First-principles data

Within r2SCAN with HSE06 band edges, interstitial O in cristobalite-type boron arsenate [I4̄] is found to have a (2+/3+) thermodynamic transition level above the valence band edge of 0.56 eV.

Within r2SCAN with HSE06 band edges, interstitial N in Y2ScN3 [P-3m1] is found to have a (1+/2+) thermodynamic transition level above the valence band edge of 0.44 eV.